{"formula": "cassiterite (SnO2)", "case": "copper at an interstitial site, charge +2, 1 unpaired electron", "xc": "HSE06", "distance between Cu and its 2 nearest O neighbours [Å]": 1.85, "Cu–O bond-stretching force constant (2 nearest O neighbours) [eV/Å²]": 14.1, "d(Cu–O) for the 3rd–6th nearest O atoms [Å]": 2.21, "Cu–O stretching force constant for the 3rd to 6th nearest O atoms [eV/Å²]": 1.0}